Formula; Symmetry; Theory; G-modulus [GPa]; Tensile modulus [GPa]
HfTa₄MoAs₆; P3m1; r2SCAN; 110; 272
CoAl₄; Cmmm; r2SCAN; 75; 185
Se₂S; P2/c; r2SCAN; 7; 16
TaPdPt₂; I4/mmm; r2SCAN; 114; 300
Be₂SnGeP₄; Pmn2₁; r2SCAN; 61; 148
Ba₃Y₂Ge₂Se₄; R-3m; r2SCAN+rVV10; 22; 58
HgNbHSe₂; P-6m2; r2SCAN+rVV10; 21; 55
KCaLa(O₂)F₄; Cm; PBEsol; 20; 54
Ba3SrGa3Al3O12Te; P1; r2SCAN; 34; 90
Sr₄CdSi₇; P-6m2; r2SCAN; 29; 73
KZnCrO4F; Pna21; r2SCAN; 24; 62
DyTa₃S₆; P6₃22; r2SCAN; 62; 154
(Se₆)(Te₃Se₃); R3; r2SCAN+rVV10; 10; 25
La₃TiN₄F; I4/mcm; r2SCAN; 60; 156
V₂B₃; Cmcm; r2SCAN; 254; 591
Li₂LaScHg₂Sb₄; P-3m1; r2SCAN; 27; 69